Within DFT (r2SCAN), an iodine-for-selenium substitution (ISe) (next to 3 Sn) in TaSn3S4Se4 (space group No. 10) (1 in every 8 substituted) (remark: doubtful: it includes the strain energy of another functional's geometry) is found to have a substitution energy E_sub of 0.30 eV.
A (100) slab of PtAu3In2 (space group No. 12) (film 19.0 angstroms in thickness) was studied in DFT (r2SCAN), where its surface energy σ equals 0.95 J/m2.